First-principles data

With DFT-PBEsol, we obtain for VTa2MoC2 (Pm) a ρ(300 K) of 20 μΩ cm.
Calculations on In2Mg (R32) with DFT (r2SCAN) yield a ρ(300 K) of 13 μΩ cm.